DFT results

α-cristobalite SiO$_2$(101) surface with 4.9 Cl atoms per nm², inhibitor layer of aniline (bound by aniline + Cl* → C6H6N* + HCl), slab cell with a surface area of 1.63 nm² by rev-vdW-DF2//r2SCAN+rVV10 (remark: r2SCAN+rVV10 missed its lab check on layers' densities and losses; this layer may not form) → saturation coverage (until sites run out or further molecules gain over 0.5 eV less than the first) 4.9 molecules per nm²
amorphous HfO$_2$ film surface with an areal OH density of 6.7/nm², inhibitor layer of aniline (bound by aniline + OH* → C6H6N* + H2O), slab cell with a surface area of 1.19 nm² by optB88-vdW//r2SCAN+rVV10 (remark: r2SCAN+rVV10 missed its lab check on layers' densities and losses; one patch of a glass that a learned potential made; the full layer is unfavourable at 200 °C and 100 Pa) → saturation coverage (until sites run out or further molecules gain over 0.6 eV less than the first) 4.2 molecules per nm²